| crystal | symmetry | system | theory | remark | substitutional energy [eV] |
|---|---|---|---|---|---|
| Ba$_{3}$ZrRu$_{2}$O$_{9}$ | P6$_{3}$/mmc, No. 194 | Cl-on-O substitution (Cl$_{O}$) (next to 2 Ru), 1 in 18 | MACE-MPA-0 (machine-learned potential) | - | 1.6 |
| FeAg$_{3}$C$_{6}$N$_{6}$ | P$\bar{3}$1m, No. 162 | B-on-C substitution (B$_{C}$), 1 in 12 | GGA-PBEsol | - | 0.9 |
| Cd$_{6}$ZnS$_{4}$Se$_{3}$ | R3m, No. 160 | Sb-on-S substitution (Sb$_{S}$) (site 3 of 4), 1 in 12 | r2SCAN+D3(BJ)-ATM | doubtful: it includes the strain energy of another functional's geometry | 2.9 |
| MgNb$_{2}$Ir$_{2}$ | P4/mbm, No. 127 | Ta-on-Nb substitution (Ta$_{Nb}$), 1 in 12 | PET-OMat-S (machine-learned potential) | - | -0.1 |
| AlNbCN | P3m1, No. 156 | Mo-on-Nb substitution (Mo$_{Nb}$) (next to 1 C and 4 N), 1 in 12 | PET-OMAD-S (machine-learned potential) | - | 1.1 |
| In4GaP2Sb3 | P1 | Al substituting for In (site 1 of 4), 1 in 16 | mBEEF | doubtful: it includes the strain energy of another functional's geometry | -0.5 |
| AgAlO$_{2}$ | P6$_{3}$/mmc, No. 194 | Fe-on-Ag substitution (Fe$_{Ag}$), 1 in 8 | HSE | doubtful: it includes the strain energy of another functional's geometry | 0.0 |
| YbMnSb$_{2}$ | P4/nmm, No. 129 | Mo-on-Mn substitution (Mo$_{Mn}$), 1 in 8 | SevenNet-l3i5 (machine-learned potential) | - | 0.3 |
| atokite (Pd$_{3}$Sn) | - | Sc-on-Pd substitution (Sc$_{Pd}$), 1 in 24 | SevenNet-0+D3(BJ) (machine-learned potential) | - | -1.8 |
| HfSiC$_{2}$ | P$\bar{4}$m2, No. 115 | Ga-on-Si substitution (Ga$_{Si}$), 1 in 8 | rev-vdW-DF2 | doubtful: it includes the strain energy of another functional's geometry | 0.8 |
| V2W3N5 | P-6m2 | Sn substituting for V, 1 in 8 | GGA-PBEsol | doubtful: the cells may differ in a second way, such as a distortion that only some of them made, so their differences needn't come from the stated change | 5.8 |
| Heusler TiCu$_{2}$Al | - | Re-on-Cu substitution (Re$_{Cu}$), 1 in 16 | vdW-DF3-opt1 | doubtful: it includes the strain energy of another functional's geometry | 0.2 |